Simulation summary

compound & symmetry & system & theory & surface formation energy [J/m^2] \\
\hline
tetragonal Pd$_{5}$ZnP (1 0 0) surface & P4/mmm & - & DFT-r2SCAN & 1.52 \\
ThTc2Al10 & Cmcm & (100) surface & DFT-r2SCAN & 1.50 \\